Simulation summary

When a C atom (bonded to 3 H and O; one of 3 alike) of intact adsorbed Si(nPr)(OMe)3 on hydroxylated m-HfO$_{2}$(-111) with terminal and bridging OH coverages of 2.3 and 2.3 nm⁻² (0.76 nm⁻² coverage) is calculated with PBEsol ΔSCF on r2SCAN+rVV10 geometries (remark: not checked against measurements), the core-level C 1s binding-energy shift (relative to C bonded to 3 H and O in gaseous Si(nPr)(OMe)3, a mean over 3 such atoms) is -0.90 eV.
We ran RPBE-D3//r2SCAN+rVV10 on CF2 adsorbed on α-cristobalite SiO2(101) with 4.9 NH2 per nm² (coverage 0.61 per nm², intact) (remark: not checked against measurements; the surface is metastable, as it has a lower form; at best metastable, as a reacted form is lower in r2SCAN+rVV10) and found that its ΔE$_{ads}$ (negative means binding) is -0.37 eV.
We ran r2SCAN+rVV10 on the Ru(0001)/w-AlN(0001)/Ru(0001) junction in short circuit (8 cation planes thick, hcp Ru strained to fit the film, abrupt single-domain model, with 1 N added for each outermost cation at its top interface, polarized toward the top interface) (remark: not checked against measurements; sensitive to the k-mesh in the reference capacitor) and found that its n-type Schottky barrier shift at the top interface with respect to the stoichiometric case is 0.03 eV.
We ran PBEsol (partly with r2SCAN force constants) + T-matrix and Boltzmann transport on the point defect $\mathrm{Ir_{Si}}$ in β-N$_{4}$Si$_{3}$ (P6$_{3}$/m) (defects of charge +1, no scattering by free electrons or holes, mean over crystal directions) (remark: the same calculation in r2SCAN missed its lab check on dopants that give free carriers; the defect's scattering is probably a little low; this method makes the pure crystal's conductivity far too high) and found that its lattice thermal conductivity at 300 K for a defect concentration of 1 × 10¹⁷ cm⁻³ is 162 W m⁻¹ K⁻¹, its phononic thermal conductivity at 300 K with 1 × 10¹⁸ defects per cubic centimeter is 151 W m⁻¹ K⁻¹, its κ$_{ph}$ (T = 300 K, n$_{def}$ = 1 × 10¹⁹ cm⁻³) is 110 W m⁻¹ K⁻¹ and its lattice thermal conductivity (LTC) with 1 × 10^20 defects/cm^3 at T = 300 K is 45.2 W m⁻¹ K⁻¹.
When the first transition state of F⁻-induced aqueous scission of the Si-Si bond in Si(SiH$_{3}$)F$_{2}$-SiH$_{3}$, a silicon cluster model (6 further explicit waters, etchant at 1 mol/L, associative path; at this point: Si-F forms and Si-O forms) is calculated with ωB97M-V/SMD//B3LYP-D4, the Wiberg index of the scissile Si–Si bond to the leaving group is 0.89, the intrinsic atomic orbital partial charge on the central silicon atom is 1.19 e and the q$_{IAO}$(leaving Si) is 0.28 e.
When the reaction SiH3N(CH3)2* → SiH2N(CH3)2* + H* on Co/Si-terminated CoSi(100) precovered with 8.5 Cl per nm² (1.17 nm² cell) is calculated with harmonic transition-state theory on rev-vdW-DF2 (remark: this method missed its lab check on clean surfaces' barriers; the surface itself rearranges; the layer rearranges into a higher form than its reference, and a lower one may exist; may be too fast, as any rise to the separated fragments isn't counted), the log10 of the forward rate constant in s⁻¹ at 200 °C is 4.1, the log10 of the forward rate constant in s⁻¹ at 300 °C is 5.3 and the log10 of the forward rate constant in s⁻¹ at 400 °C is 6.2.
We ran ωB97M-V//ωB97X-D3(BJ) on gaseous Ir(CH3N(CH3)NH)Cl2 and found that its multiplicity of the most stable spin state is 1.
When the reaction Mg* + F* + NH3(g) → Mg(NH2)* + HF(g) at a top Mg atom (originally bonded to 5 F) on MgF$_{2}$ (110) (1.58 nm^2 surface supercell) is calculated with r2SCAN+rVV10 (remark: not checked against measurements; a state may be metastable), the ΔE$_{rxn}$ for the ligand-uptake step is 1.84 eV.
When an O atom (bonded to 2 Ga and 1 Zn at 1.81 to 2.02 Å) in amorphous Ga-Zn oxide (Ga:Zn = 2:1) (defect-free, quenched sample 3) is calculated with HSE06 on r2SCAN geometries (remark: such values missed their lab check; a learned potential made the glass), the C_Q (e²qQ/h) of ¹⁷O is 5.35 MHz.
When a Ga atom (bonded to 4 O; 3.75 Å from the defect) at an O vacancy holding one H (charge -1; as H on metal; the missing O was bonded to 2 In and 1 Ga; nearest metals Ga at 1.9 Å, In at 2.3 Å, In at 2.3 Å, In at 3.3 Å and In at 3.5 Å) in amorphous InGaZnO_x (In/Ga/Zn molar ratio 3/2/1) is calculated with r²SCAN (remark: not checked against measurements; a learned potential made the glass; it may ionize in a larger cell; metals trap two of the electrons, and in HSE06 such forms are almost never as stable as charge +1; without the cell's charged background, about 0.2 eV higher per unit of positive charge; with the core hole its sign may differ), the Ga 1s binding energy shift in the initial-state approximation, relative to the Ga mean in the pristine film is -0.44 eV and the initial-state Ga 1s core-level binding energy shift relative to the same atom in the defect-free structure is 0.02 eV.
When a vacant O site with NH introduced, near the interface of amorphous HfO$_{2}$ on amorphous SiO$_{2}$ (depth in a-HfO$_{2}$ = 0.3 Å, relative to interface 1) is calculated with TASK (remark: one site in one model; shallow levels aren't counted; includes a wider rearrangement of the stack), the energetically favored charge state with the Fermi level at the top of the valence band of amorphous HfO$_{2}$ is 2 e and the stable charge q with the Fermi energy at the amorphous HfO$_{2}$ conduction-band edge is -2 e.
We ran PBEsol ΔSCF on r2SCAN+rVV10 geometries on a C atom (bonded to H and 2 C, and to Ir of the surface) of intact adsorbed (1,3-cyclohexadiene)(methylcyclopentadienyl)iridium on Ir(111) with a quarter monolayer of O adsorbed at fcc hollows in a (2×2) pattern (0.98 nm⁻² coverage) (remark: its lab check passed, but had no case like this; partly dissociated, with a bond stretched by over 18%; a bond of the surface opens) and found that its C 1s core-level binding energy (CLBE, Fermi-level reference, aligned to one measured peak) is 283.47 eV.
We ran transition-state theory on PBEsol with r2SCAN+rVV10's prefactor on a single Mn adatom on Cu(110) with both in-plane lattice constants reduced by 3% (remark: not checked against measurements) and found that its rate constant k$_{hop}$(25 °C) per path, easiest direction is 2.4e+09 s⁻¹, its rate constant k$_{hop}$(100 °C) per path, easiest direction is 9.4e+09 s⁻¹ and its rate constant k$_{hop}$(250 °C) per path, easiest direction is 4.4e+10 s⁻¹.
When gaseous Mo(CH2CHCHCH2)2 is calculated with PBE0-D3(BJ)//ωB97X-D3(BJ), the relative energy of the singlet (triplet taken as zero) is 21.9 kJ/mol.
We ran DD-PBE0 on HSE06 geometries on Au on Si's site next to interstitial Fe in diamond cubic Si (Fd-3m) (charge 0, spin 3/2, about Cs symmetry, nucleus: Si with 4 Si at 2.34 to 2.41 Å and 1 Fe at 2.40 Å, 2.4 Å from the atom with the most spin, mean of 2 alike) and found that its spin-up minus spin-down electron count in the atom's Voronoi cell is 0.063 electrons.
When a shorted metal-ferroelectric-metal structure of Pca2_1 HfO$_{2}$(111) with Ru(0001) as top and bottom electrodes (6 cation planes thick, hcp Ru strained to fit the film, abrupt single-domain model, polarization counted from cubic fluorite, with 1/2 O added for each outermost cation at its top interface, polarized away from the top interface) is calculated with LDA on r2SCAN+rVV10 geometries (remark: not checked against measurements; includes any change in the interface's reconstruction), the oxidation energy of the stoichiometric interface (relative to O$_{2}$ at 0 K, uncorrected) is -2.79 eV per O added.